Simulation summary

## Cd2VZn (space group P4/mmm, tetragonal)
v2-sregTM results
density of states within about 0.4 eV of the Fermi level: 0.685 states/eV per atom

## AgCu2Ir2Nb2Ru (space group Pmmm, orthorhombic), 1 + 1 superlattice
PET-MAD-S 1.6 (machine-learned potential) results
volume: 14.7 Å³ per atom